Simulation summary

Formula	Space group	Case	Theory	Remark	Result
Y2CdSe4	I41/amd, #141	-	GGA-PBE	-	calculated widest gap near the Fermi level 0.582 eV; calculated gap between filled and empty levels 0.582 eV
Sn4S5Se3	P3m1	Sb substituting for Sn (site 2 of 4), 1 in 12	optB88-vdW	doubtful: it includes the strain energy of another functional's geometry	substitution energy 0.86 eV